First-principles data

## orthorhombic calcium chloride in Pnnm, No. 58
DFT-r2SCAN results
ρ_calc: 2.19 g/cm³
energy above the lowest-energy combination of other phases: -252 meV per atom
cohesive energy: 4.30 eV/atom
experimental value: density 2.152 g/cm³ (hydrophilite, given as specific gravity), cohesive energy 1217.4 kJ/mol (298 K, enthalpy of atomisation at 298.15 K)

## BaSrZnWO6 in F-43m, No. 216
r2SCAN+rVV10 results
atomic volume: 13 A^3/atom

## CuAuCl4 in C2/c, No. 15
optB86b-vdW results
atomic volume: 24 A^3/atom

## PClF2 in P2_1/m, No. 11
BSE on r2SCAN results
linear dichroism at the P 1s absorption edge: 1.902 Mb
BSE depth of the lowest-energy P K-edge XAS peak below the CBM: 5.6 eV

## InGaI2 in Amm2, No. 38
evGW0 from PBE results
minimum direct band gap (evGW0): 2.18 eV

## LiDyTi2O6 in Pmc2_1, No. 26
r2SCAN, of the electrons alone, at long wavelengths results
optical index n: 2.248
birefringence Δn: 0.079

## PdP8 in C2/m, No. 12
r2SCAN+rVV10 results
E_f: -0.1 eV/atom

## rhombohedral cesium germanium iodide
r2SCAN+rVV10, averaged at 300 K results
mean hole effective mass mh*: 0.13 m0

## platinum digermanide in Pnnm, No. 58
DFT-r2SCAN results
ρ_calc: 10.64 g/cm³
energy above the lowest-energy combination of other phases: 16 meV per atom
cohesive energy: 4.80 eV/atom
electronic density of states at the Fermi level N(EF): 0.34 per eV per atom

## K4B5N5F4 in Pc, No. 7
G₀W₀@r2SCAN results
theoretical G0W0+SOC direct band gap: 7.12 eV
theoretical G0W0+SOC direct–fundamental gap difference: 0.02 eV

## LiPdCu4 in P4/mmm, No. 123
DFT-r2SCAN results
net magnetization: 0.0 μB/atom

## Mg2IrH2 in Cmmm, No. 65
DFT-r2SCAN results
λep⟨(ħω)²⟩ with the r²SCAN functional: 1009 meV²
logarithmic average phonon frequency ω_log in r2SCAN: 30.7 meV

## ZrIr3B2 in P6/mmm
DFT-r2SCAN results
net magnetization: 0.0 μB/atom

## CoMnO2 in P3m1
r2SCAN+U results
net magnetization: 0.0 μB/atom

## Au2HgAs2 in Cmcm, No. 63
r2SCAN+rVV10 results
ρ_calc: 10.23 g/cm³
energy above the lowest-energy combination of other phases: 16 meV per atom
cohesive energy: 2.90 eV/atom

## CdSbSe2I in R3m, No. 160
DFT-r2SCAN results
E_f: -0.5 eV/atom